DFT results

Crystal	Space group	Case	Theory	Remark	Result
BH(PH<sub>3</sub>) → B(PH<sub>3</sub>) + H (gas phase)	-	-	PBE0-D3(BJ)//ωB97X-D3(BJ)	not checked against measurements; a ground state's spin is unsure	bond dissociation energy (BDE) at 0 K 4.03 eV
gas-phase ion-pair formation e⁻ + HfCp2Cl → HfCp2⁺ + Cl⁻ + e⁻	-	-	ωB97M-V//ωB97X-D3(BJ)	not checked against measurements	thermochemical threshold E<sub>th</sub>(0 K) 7.15 eV
Al-rich (1 1 1) antiphase boundary with displacement vector 1/2[1 -1 1] in CsCl-type ScAl	-	-	r2SCAN	-	radius of the largest sphere containing no nuclei 1.99 Å
BN	F-43m	interstitial Ni, neutral	PBEsol	rough, as a distortion around the defect is nearly unstable	on-site force constant of Ni along the softest direction 18.3 eV/Å²; Ni self-force constant in the principal direction of intermediate stiffness 29.5 eV/Å²; maximum principal value of the onsite force-constant tensor Φ<sub>ii</sub> of the nickel atom 55.2 eV/Å²